Calculated properties

## SnSi2C3 [Imm2], (100) surface, 6.5 Å film
PET-MAD-S 1.6 (machine-learned potential) results
γ_surf: 2.4 J m-2

## AuCu3-type ScIn₃ (111), 5.1 Å film
PET-MAD-S 1.6 (machine-learned potential) results
γ_surf: 0.8 J m-2

## Fe₂PtPd (110) [Pmmm], 8.7 Å film
DFT-LDA results
remark: doubtful: it includes the strain energy of another functional's geometry
γ_surf: 2.3 J m-2

## BiSb (112̄0) [R3m], 6.7 Å film
PET-MAD-S 1.6 (machine-learned potential) results
γ_surf: 0.6 J m-2

## pyrite-type SnO₂ (001), 10.2 Å film
rigid-ion Morse (force field) results
γ_surf: 2.3 J m-2

## hcp In (0001) [P6₃/mmc], 15.8 Å film
GGA-PBEsol results
γ_surf: 0.4 J m-2
experimental value: In (I4/mmm): mean surface energy = 0.63 J/m² (generally measured just below the melting point)

## AlCu (101̄0) [R3̄m], 4.0 Å film
GGA-PBEsol results
γ_surf: 1.3 J m-2

## B20 PtAl (110) [P2₁3], 6.9 Å film
r²SCAN results
remark: doubtful: it includes the strain energy of another functional's geometry
γ_surf: 1.9 J m-2

## Ti₂CN (112̄0) [R3̄m], 6.1 Å film
GGA-PBE results
γ_surf: 3.1 J m-2

## WSiC2 [P63mc], (11-20) surface, 7.8 Å film
PET-OMat-S (machine-learned potential) results
γ_surf: 1.9 J m-2

## ordered Si₁.₅Ge₀.₅C (100) [I4̄m2], 8.1 Å film
GGA-PBEsol results
γ_surf: 1.3 J m-2

## NaYAgIn (110) [P4mm], 7.7 Å film
GGA-PBE results
γ_surf: 0.6 J m-2

## NiIn₂ (101) [I4/mcm], 8.4 Å film
r²SCAN results
remark: doubtful: it includes the strain energy of another functional's geometry
γ_surf: 0.8 J m-2

## TiO₂ (101̄1) [P3₁21], 7.8 Å film
DFT-LDA results
remark: doubtful: it includes the strain energy of another functional's geometry
γ_surf: 0.3 J m-2
experimental value: TiO2 (rutile, P42/mnm): mean surface energy = 2.2 J/m² (surface enthalpy)

## LuOs2Si2 [I4/mmm], (100) surface, 4.1 Å film
GGA-PBEsol results
γ_surf: 2.6 J m-2

## orthorhombic WP₂ (010), 22.3 Å film
PET-OMAD-S (machine-learned potential) results
γ_surf: 1.5 J m-2

## delta-AuSn (101̄0), 3.8 Å film
PET-OMat-S (machine-learned potential) results
γ_surf: 0.5 J m-2

## CoNiSi₂ (010) [Pmc2₁], 5.7 Å film
r²SCAN results
γ_surf: 3.3 J m-2

## ScCu3In2O6 [C2/m], (010) surface, 14.8 Å film
SevenNet-0 (machine-learned potential) results
γ_surf: 0.7 J m-2

## trigonal Te (101̄1), 19.2 Å film
r²SCAN results
remark: doubtful: it includes the strain energy of another functional's geometry
γ_surf: 0.3 J m-2

## Co6Pd [C2/m], (100) surface, 11.8 Å film
MACE-MPA-0 (machine-learned potential) results
γ_surf: 2.5 J m-2

## ordered Hg₀.₅Zn₀.₅S (112̄0) [R3m], 7.9 Å film
GGA-PBEsol results
γ_surf: 0.3 J m-2

## TiRuO₄ (010) [Cmmm], 6.7 Å film
GGA-PBE results
γ_surf: 0.5 J m-2

## TiMoC2 [R-3m], (10-10) surface, 4.4 Å film
SevenNet-0 (machine-learned potential) results
γ_surf: 3.3 J m-2

## Li₂TiF₆ (001) [P4₂/mnm], 17.8 Å film
DFT-LDA results
remark: doubtful: it includes the strain energy of another functional's geometry
γ_surf: 0.4 J m-2

## CoCu (112̄0) [R3̄m], 6.2 Å film
PBE+rVV10L results
remark: doubtful: it includes the strain energy of another functional's geometry
γ_surf: 2.3 J m-2

## TlYS₂ (112̄0) [R3̄m], 5.9 Å film
r²SCAN results
γ_surf: 0.8 J m-2

## TiNiSi₂ (100) [Pmn2₁], 5.7 Å film
MACE-MPA-0 (machine-learned potential) results
γ_surf: 1.6 J m-2

## In2S3 [R-3c], (0001) surface, 11.9 Å film
PBEsol+D3(BJ) results
remark: doubtful: it includes the strain energy of another functional's geometry
γ_surf: 0.4 J m-2

## GaAl2Sb3 [Imm2], (010) surface, 13.0 Å film
GGA-PBEsol results
γ_surf: 0.7 J m-2

## Ga₂GeTe (112̄0) [R3m], 4.2 Å film
r2SCAN+D3(BJ) results
remark: doubtful: it includes the strain energy of another functional's geometry
γ_surf: 0.5 J m-2

## monoclinic NaOH (010) [P2₁/m], 6.7 Å film
GGA-PBEsol results
γ_surf: 0.4 J m-2